Calculated properties

CaTi₁₁B₂₄ in R3̄m / DFT-r2SCAN / crystal density 4.35 g cm⁻³ / formation energy with respect to competing phases 56 meV per atom / cohesion energy 6.62 eV/atom / density of states at the Fermi energy 0.15 per eV per atom
V₂WOs in Fm3̄m, (110) surface / DFT-r2SCAN / E_vac − EF 4.8 eV
BaBi₂O₆ in P3̄1m, neutral vacant oxygen site (VO), O-rich conditions / DFT-r2SCAN / formation energy E_f 1.8 eV
ScRhAl₅ in P4/mmm, (101) surface / DFT-r2SCAN / surface energy σ 1.6 J m-2
Sr₃SbBO₃ in P6₃/mmc, (112̄8) surface / DFT-r2SCAN / E_vac − E_VBM 3.2 eV
chalcopyrite CuGaS2 in I-42d, (110) surface / DFT-r2SCAN / E_vac − E_VBM 5.5 eV
DyPt2In in P63/mmc / DFT-PBEsol (remark: 4f moments left out) / net magnetic moment μ 0.0 μ_B/atom
AgCuZnSnTe₄ in I4̄, neutral vacant zinc site (VZn) / DFT-r2SCAN / change in total supercell magnetisation on introducing a vacancy 0.00 Bohr magnetons
Zr6CoAl2 in P-62m / DFT-r2SCAN / bulk modulus B 110 GPa
Y₁₆NiW₇O₄₈ in P1 / DFT-r2SCAN / bulk modulus B 147 GPa
UH₂I₂ in P3̄m1 / r2SCAN+rVV10 / crystal density 7.79 g cm⁻³ / formation energy with respect to competing phases 22 meV per atom / cohesion energy 3.53 eV/atom
FeCo5 in P-3m1, (01-12) surface / RPBE / non-dissociative N₂ adsorption energy with the RPBE functional -0.15 eV
Zn₈NiTa₁₅N₃₂ in C2 / r2SCANh / heat of formation -0.9 eV/atom
SrAg in Pnma, (101) surface, slab: large / DFT-r2SCAN / Ead of O using r²SCAN -2.62 eV
Sr2NiWO6 in I4/m, (101) surface / DFT-r2SCAN / ΔE_ads (molecularly adsorbed H₂O, this calculation's functional) -0.84 eV
delta-Ni₂Si / DFT-r2SCAN / square root of the Fermi-surface average of v_F² 3.97 10⁵ m/s / plasma frequency along the a axis 4.47 eV / b-axis plasma energy ħω_p 4.51 eV / c-axis plasma energy ħω_p 4.16 eV
Ca₃Ti₂O₇ in I4/mmm / DFT-r2SCAN / V/N 12 Å³ per atom
MnFeB₃ in Cmcm, (170) surface / DFT-r2SCAN / surface energy σ 2.0 J m-2
Rb₂MgWO₂(PO₄)₂ in P1 / DFT-r2SCAN / V/N 15 Å³ per atom
GaGeSe in R3̄m / r2SCAN+D4 / calculated minimum vertical gap between the valence and conduction bands 0.69 eV
Cr₉Pt₁₈C in I4/mmm, spin-paired calculation / DFT-r2SCAN / crystal density 17.27 g cm⁻³ / cohesion energy 5.14 eV/atom / density of states at the Fermi energy 0.839 per eV per atom
CuAl3P2Se2 in P-4m2 / HSE06 with spin-orbit coupling where it matters, averaged at 300 K, over all directions / HSE06 mean hole effective mass mh* 1.07 mₑ
Sc5As4Te in Immm, (010) surface / DFT-r2SCAN / E_vac − EF 3.8 eV
Cu₂Al₂Se₃S in C2, manganese-on-aluminum substitution (MnAl) / r2SCAN, against HSE06's band edges / acceptor CTL w.r.t. VBM 0.19 eV / depth of the defect's deepest level from the nearer band edge 0.19 eV / defect emission peak energy 2.19 eV / classical energy barrier to non-radiative capture at the defect 14.57 eV